First-principles data

crystal	space group	case	functional	remark	surface energy [J/m^2]	lab value
(1 1 0) Y3ScAg2 surface	P4/mmm	7.5 Å thick	HSE06 hybrid DFT	doubtful: it includes the strain energy of another functional's geometry	1.03	-
EuIrSn2	Cmcm	(010) surface, 11.0 Å film	DFT (PBEsol)	-	0.81	-
BaRhB	P4/nmm	(100) surface, 9.7 Å film	DFT (PBEsol)	-	1.09	-
Hf3PdNi2Al3	P-62m	(10-10) surface, 18.0 Å film	DFT (PBEsol)	-	2.39	-
(0 1 0) NiGeP3 surface	Cc	5.3 Å thick	PET-OMat-S (machine-learned potential)	-	0.83	-
MgHg2Zn2Te5	I-4m2	(100) surface, 4.5 Å film	PET-OMat-S (machine-learned potential)	-	0.14	-
(1 0 0) ZrPd6Au2 surface	C2/m	4.2 Å thick	SevenNet-0 (machine-learned potential)	-	1.29	-
(1 1 0) Hf2RhZn surface	P4/mmm	11.6 Å thick	r2SCAN meta-GGA	-	1.80	-
(11-20) Mg2Cd3S3Te2 surface	R3m	6.4 Å thick	sX-LDA	doubtful: it includes the strain energy of another functional's geometry	0.44	-
(0 1 0) Cd5SSeTe3 surface	Cm	4.4 Å thick	DFT (PBEsol)	-	0.25	-
(11-20) BaSnO3 surface	R-3	11.4 Å thick	rMS-RPBEl	doubtful: it includes the strain energy of another functional's geometry	0.47	-
Cs2MoOCl5	I4mm	(100) surface, 10.7 Å film	HSE06 hybrid DFT	-	0.09	-
V2Ni3	Cmcm	(100) surface, 12.6 Å film	MEAM (force field)	-	2.37	-
(0 1 0) V2IrTe6 surface	C2/m	4.0 Å thick	r2SCAN meta-GGA	-	0.56	-
(1 1 1) Fe surface	Fm-3m	9.8 Å thick	DFT (PBEsol)	doubtful	2.97	Fe (Im-3m): mean surface energy 1.95 J/m² (in ultra high vacuum or helium)
(0 1 0) Ba3MgGe2 surface	Ibam	23.0 Å thick	r2SCAN meta-GGA	-	0.43	-
Ba8CuGa2	C2/m	(110) surface, 10.8 Å film	r2SCAN+SOC	-	0.36	-
(11-20) Nb4AlGeC2 surface	P-6m2	7.9 Å thick	rev-vdW-DF2	doubtful: it includes the strain energy of another functional's geometry	2.66	-
(1 0 0) Ti2Pd2In surface	P4/mbm	3.7 Å thick	SOGGA	doubtful: it includes the strain energy of another functional's geometry	1.89	-
(11-20) GaAl3P2As2 surface	P3m1	9.8 Å thick	r2SCAN+rVV10	-	0.94	-
CaPdAgSi2	I-4m2	(100) surface, 6.3 Å film	HSE06 hybrid DFT	doubtful: it includes the strain energy of another functional's geometry	1.14	-
(10-10) Pt2Si3 surface	P63/mmc	10.1 Å thick	SG4	doubtful: it includes the strain energy of another functional's geometry	2.07	-
(1 1 0) Ti2FePt surface	P4/mmm	6.0 Å thick	DFT (PBEsol)	-	2.30	-
(1 1 0) CaZn2Al2 surface	P4/nmm	8.3 Å thick	DFT-LDA	doubtful: it includes the strain energy of another functional's geometry	1.20	-
(1 0 0) CeRu2P2 surface	I4/mmm	4.0 Å thick	SevenNet-l3i5 (machine-learned potential)	-	1.20	-
(1 1 0) TaW2Mo surface	F-43m	6.7 Å thick	HSE06 hybrid DFT	doubtful: it includes the strain energy of another functional's geometry	3.58	-
(0 0 1) Nb6Mn5Ru surface	Immm	12.9 Å thick	DFT (PBEsol)	-	2.86	-
InGa3AlP5	Cm	(010) surface, 5.9 Å film	DFT-LDA	doubtful: it includes the strain energy of another functional's geometry	1.01	-
(1 0 0) NaBTiO4 surface	I-4	12.3 Å thick	HISS	doubtful: it includes the strain energy of another functional's geometry	1.99	-
(1 0 0) SrScAs surface	P4/nmm	10.6 Å thick	HSE06 hybrid DFT	doubtful: it includes the strain energy of another functional's geometry	0.79	-
(1 0 0) Ag2CuInS4 surface	I-4	8.4 Å thick	DFT (PBEsol)	-	0.44	-
(1 1 0) Ti2WNi surface	P4/mmm	4.4 Å thick	EAM (force field)	-	1.78	-